Simulation summary

Compound  Space group  Method  Remark  Energy of formation [eV per atom]
CdGa2Se2Te2  C2  HSE06 hybrid DFT  -  -0.61
TiRuIrSn  I-4m2  HSE06 hybrid DFT  doubtful: it includes the strain energy of another functional's geometry  -0.76
Fe7Ni  R-3m  SevenNet-l3i5 (machine-learned potential)  -  -0.03
MgLaNO  Pmc21  r2SCAN meta-GGA  -  -2.17
Ta2AlC  R3m  RPA@r2SCAN  -  -0.59
SnPb3S3Se  Pmmm  r2SCAN+rVV10  doubtful: it includes the strain energy of another functional's geometry  -0.64
Cs2SnCl4I2  I4/mmm  TM  -  -1.54
HgPb3S2Se2  Pmm2  r2SCAN meta-GGA  -  -0.50